{"compound": "Re4Mo2V3N8", "space_group": "P-6m2, no. 187", "method": "DFT-r2SCAN", "net spin moment [Bohr magnetons per atom]": 0.00}
{"compound": "Pd10NiBi5Te7", "space_group": "P3m1, no. 156", "system": "(0001) facet", "method": "DFT-r2SCAN", "surface energy [J/m²]": 0.15}
{"compound": "Hf20KHTe8", "space_group": "P1, no. 1", "method": "r²SCAN+rVV10", "elastic shear modulus [GPa]": 34, "Young's modulus [GPa]": 85}
{"compound": "SnAu4Cu2Pd3", "space_group": "R-3m, no. 166", "system": "(10-10) facet", "method": "r²SCAN+rVV10", "work function [eV]": 4.90}
{"compound": "Ti7ScN8", "space_group": "Fm-3m, no. 225", "method": "DFT-r2SCAN", "E_f [eV atom⁻¹]": -1.97}
{"compound": "NbSc2Ba5O9Br2", "space_group": "P4mm, no. 99", "method": "r²SCAN+rVV10", "E_f [eV atom⁻¹]": -3.22}
{"compound": "Mg6SbAsN2", "space_group": "Fm-3m, no. 225", "method": "DFT-HSE06", "HSE06 hole complexity factor": 1.9, "mh* in the lightest direction (HSE06) [mₑ]": 0.42, "HSE06-calculated hole mass mh along the highest-mass direction [mₑ]": 0.42, "minimum vertical separation between the two highest valence bands near the VBM (HSE06) [eV]": 0.00, "assured valence-band Fermi surface complexity factor Nv*K* from HSE06": 1.9, "assured HSE06 hole DOS effective mass [mₑ]": 0.65}
{"compound": "bismuthinite (bismuth trisulfide)", "space_group": "Pnma, no. 62", "system": "(1 0 0) facet", "method": "DFT-r2SCAN", "surface energy [J/m²]": 0.15}
{"compound": "Ir7Yb4As6", "space_group": "Im-3m, no. 229", "method": "DFT-r2SCAN", "density [g/cm^3]": 14.28, "energy relative to competing phases [meV per atom]": -9, "cohesive energy Ec [eV atom⁻¹]": 5.25, "density of states at the Fermi energy [per eV per atom]": 1.25}
{"compound": "WZn3O6", "space_group": "Pa-3, no. 205", "method": "r²SCAN+rVV10", "B0 [GPa]": 128}
{"compound": "Nb3Y2CeO12", "space_group": "C2/c, no. 15", "method": "DFT-r2SCAN", "calculated band gap [eV]": 0.57}
{"compound": "LSAO", "space_group": "I4mm, no. 107", "method": "r²SCAN, averaged at 300 K, over all directions", "average hole effective mass [mₑ]": 1.91}
{"compound": "W3Ni4Pd4", "space_group": "C2/m", "system": "neutral Ni vacancy", "method": "DFT-r2SCAN", "change in net magnetic moment per vacancy [μB]": 0.00}
{"compound": "HfPO3N", "space_group": "P41, no. 76", "system": "Na interstitial defect (Na_i)", "method": "r²SCAN, against HSE06's band edges", "donor energy level below the bottom of the conduction band [eV]": 1.14, "distance of the deepest charge transition level from the closer band edge [eV]": 1.14}
{"compound": "strontium ferrate(VI)", "space_group": "Pnma, no. 62", "method": "DFT-r2SCAN", "calculated band gap [eV]": 1.60}
{"compound": "tantalum oxyphosphate", "space_group": "Cmcm, no. 63", "method": "DFT-r2SCAN", "net spin moment [Bohr magnetons per atom]": 0.00}